Calculated properties

We ran rVV10 on Hf5C (space group No. 166) and found that its bulk elastic modulus is 120 GPa.